CaFeOSe [P21]
functional: r²SCAN
remark: doubtful
effective mass of electrons: 3.61 mₑ

Cr₄MnMgSe₈ [F4̄3m]
functional: r²SCAN
hole effective mass (harmonic mean over directions): 0.670 mₑ
maximum local spin moment: 4.378 Bohr magnetons

Pd₂Y₂O₅ [P4₂/m]
functional: r²SCAN+D3(BJ)-ATM
average electronic part of the relative permittivity: 6.511
direction-averaged n(0): 2.552

Cd₂Mg₂Se₂TeS [P1]
functional: HSE
E_form: -1.03 eV/atom

WZrN [Imma]
functional: HSE
E_form: -0.66 eV/atom

CdSrCs₂Cl₆ [Fm3̄m], -0.8% biaxial strain in the (110) plane
functional: PET-OMAD-S (machine-learned potential)
total energy per atom referenced to zero strain: 0.570 meV atom⁻¹
average in-plane normal stress (+ tensile, − compressive): -0.366 GPa

La6MnZnN2 [I4/mmm], -1.2% biaxial strain in the (110) plane
functional: HSE
density of states N(E) averaged over approximately EF ± 0.2 eV: 0.553 states/eV per atom
spin polarisation in the vicinity of the Fermi level: -34.36 %
maximum local spin moment: 4.799 Bohr magnetons

SnZnAgTi [P4mm]
functional: r²SCAN
resistivity–mean free path product in the basal plane: 12.76 10⁻¹⁶ Ω m²
ρλ product along [001]: 51.65 10⁻¹⁶ Ω m²

Zn₂NiCoZr₂Sc₂ [I4mm], at 8 GPa
functional: GGA-PBEsol
lowest Γ-point phonon frequency excluding acoustic modes (imaginary reported as negative): 98.44 1/cm

LiAg₂AsSe₄ [I4̄]
functional: PET-OMAD-S (machine-learned potential)
E_form: -0.24 eV/atom

WZr₅ [C2/m]
functional: GGA-PBEsol
Debye temperature from elastic constants: 265.1 K

Ti2Al [I4/mcm]
functional: r²SCAN
cell volume per atom: 17.0 Å3/atom

CdZnMg₂S₄ [I4̄]
functional: MACE-MPA-0 (machine-learned potential)
remark: without LO-TO splitting
highest-frequency Γ mode without LO–TO splitting: 328 1/cm

K2Ca2SbBi [P4mm]
functional: SevenNet-0 (machine-learned potential)
Voigt–Reuss–Hill shear modulus: 6.46 GPa
Hill-averaged Young's modulus: 17.10 GPa
elastic stiffness constant C11: 24.70 GPa
elastic stiffness constant C12: 14.42 GPa
elastic stiffness constant C13: 10.71 GPa
elastic stiffness constant C33: 25.37 GPa

InGaAl3P5 [Imm2], -0.5% biaxial strain in the (001) plane
functional: GGA-PBEsol
total energy per atom referenced to zero strain: 0.403 meV atom⁻¹
average in-plane normal stress (+ tensile, − compressive): -0.609 GPa

SnZn4Se5 [Imm2], +1% biaxial strain in the (001) plane, other dimensions held
functional: DD-RSH-CAM
calculated band gap: 1.67 eV

Na₄H₄TeS₃ [Cm]
functional: MS1
hole effective mass (harmonic mean over directions): 1.044 mₑ

Ga₃Y₆Cd₂Si [I4mm]
functional: DFT-LDA
density of states N(E) averaged over approximately EF ± 0.4 eV: 0.578 states/eV per atom

Cu₂AuAgCa₂Si₄ [C222]
functional: HSE
calculated band gap: 0.00 eV

TaW2S2Se4 [P3m1]
functional: rVV10
remark: without LO-TO splitting
highest-frequency Γ mode without LO–TO splitting: 355 1/cm

LiInP [P-3m1]
functional: B1WC
calculated band gap: 1.07 eV

ZnK₂Cs₂P₂ [R3̄m], +1.5% biaxial strain in the (11-20) plane, other dimensions held
functional: GGA-PBEsol
remark: doubtful
static dielectric constant ε0: 9.9

Zn₂CdSTe₂ [C222]
functional: GGA-PBEsol
compression modulus: 59 GPa

BiNa₃S₄ [I4̄2m]
functional: PBEsol+D3
effective mass of electrons: 0.55 mₑ

Pb3Zn2Te5 [I-4m2]
functional: TASK
hole effective mass (harmonic mean over directions): 0.499 mₑ

In₂Mg₂O₅ [R3m]
functional: r²SCAN
calculated band gap: 2.00 eV

Al₂Ni₃Ta [P4/mmm]
functional: r²SCAN
density of states N(E) averaged over approximately EF ± 0.2 eV: 0.645 states/eV per atom
direction-averaged Drude plasma frequency: 6.406 eV
Drude plasma frequency for light polarized in the basal plane: 7.011 eV
c-axis Drude plasma frequency: 4.980 eV
ρ × λ (directional average): 6.862 10⁻¹⁶ Ω m²
resistivity–mean free path product in the basal plane: 5.670 10⁻¹⁶ Ω m²

GeO₂ [P1]
functional: GGA-PBEsol
compression modulus: 31 GPa
experiment: GeO2 (rutile type, P42/mnm): bulk modulus 250 GPa

AlTiB₄ [P6/mmm], 2 + 2 superlattice
functional: r²SCAN
basal-plane ρe-ph at 300 K: 10.10 uOhm cm
phonon resistivity ρph parallel to c at T = 300 K: 15.53 uOhm cm
electron-phonon coupling constant λ: 0.307
electronic MFP λe (T = 300 K): 15.76 nm

CdAg₂SiS₃Se [Cm]
functional: GGA-PBEsol
calculated direct gap Eg,dir: 0.845 eV

Sn₂Zn₂La₃ [Immm]
functional: TM
density of states N(E) averaged over approximately EF ± 0.4 eV: 0.873 states/eV per atom

InZnLaSr [F4̄3m]
functional: r²SCAN+SOC
cell volume per atom: 30.3 Å3/atom